We ran r2SCAN+U+rVV10 on Sr2CoO2Br2 (I4/mmm, #139) and found that its bulk modulus K is 51 GPa.
We ran r2SCAN on Eu2BN2Br (R-3m, #166) and found that its magnetization M is 2.3 μ_B/atom.
We ran r2SCAN+U on Ca4MnFe3O10 (P2_1/c, #14) and found that its EFG Vzz (Mn) is 1.02 ×10²¹ V/m², its asymmetry parameter η of the Mn EFG tensor is 0.65, its modulus of the manganese nuclear quadrupole coupling e²Qq/h is 8.10 MHz and its highest Mn NQR frequency is 2.27 MHz.
When GdMg3 (Fm-3m, #225) is calculated with r2SCAN, the shear modulus G is 29.1 GPa, the tensile modulus is 70.6 GPa, the lateral contraction ratio ν is 0.22, the density is 3.88 g/cm³, the bulk modulus (K) is 41.4 GPa and the elastic anisotropy (universal index) is 1.5.
We ran HSE06 on Yb2CoIr3 (R-3m, #166) and found that its calculated bandgap energy is 0.0 eV.
We ran r2SCAN+rVV10 on Y3HfSb5 (P6_3/mcm, #193) and found that its occupied Sb 5p band center relative to the Fermi level is -2.83 eV.
We ran r2SCAN on KSr2Ta3O10 (P4/mmm, #123) and found that its modulus of the strontium nuclear quadrupole coupling e²Qq/h is 15.1 MHz and its highest Sr NQR frequency is 2.52 MHz.
We ran r2SCAN on CaMgGa6 (Pmm2, #25) and found that its EFG Vzz (Ca) is -0.86 ×10²¹ V/m², its asymmetry parameter η of the Ca EFG tensor is 0.68, its modulus of the calcium nuclear quadrupole coupling e²Qq/h is 0.846 MHz, its highest Ca NQR frequency is 0.172 MHz, its EFG Vzz (Mg) is 0.30 ×10²¹ V/m² and its asymmetry parameter η of the Mg EFG tensor is 0.05.
When Cs2CuH3 (P6_3/mmc, #194) is calculated with r2SCAN+rVV10, the 5p orbital population per Cs atom (occupied states) is 6.0, the cesium 5p band centre (filled states only, valence band top at zero) is -9.20 eV, the 3d orbital population per Cu atom (occupied states) is 9.8, the copper 3d band centre (filled states only, valence band top at zero) is -1.42 eV, the 1s orbital population per H atom (occupied states) is 1.5 and the hydrogen 1s band centre (filled states only, valence band top at zero) is -2.74 eV.
When IrAsP (P2_1, #4) is calculated with r2SCAN shifted to the HSE06 gap, the long-wavelength refractive index is 3.90, the optical dielectric constant is 15.2, the index of refraction n for 589 nm light is 4.80, the static electronic birefringence is 0.099, the 589 nm birefringence is 0.391 and the optical absorption edge at 1 μm⁻¹ (direct transitions only) is 1.92 eV.
When LaCo2Ga9 (P6/mmm, #191) is calculated with r2SCAN, the 5d orbital population per La atom (occupied states) is 1.9, the occupied La 5d band center relative to the Fermi level is -2.94 eV, the 4f orbital population per La atom (occupied states) is 0.2, the occupied La 4f band center relative to the Fermi level is -1.68 eV, the 3d orbital population per Co atom (occupied states) is 8.0 and the occupied Co 3d band center relative to the Fermi level is -2.44 eV.
We ran r2SCAN+rVV10 on Pa2SBr2 (R-3m, #166) and found that its magnetization M is 0.0 μ_B/atom.